When hydroxylated α-Al2O3(1-102), with 4.1 terminal OH and 4.1 bridging OH per nm², after replacing 8.2 OH per nm² by Cl (1.22 nm² cell) is calculated with r²SCAN+rVV10 (remark: a rebuilt layer, which a real surface needn't reach; from a provisional projection; the starting surface has a lower form), the mean Cl-Al ICOHP (added Cl bonded to 2 Al) is -4.51 eV and the mean Cl-Al bond order ICOBI (added Cl bonded to 2 Al) is 0.51.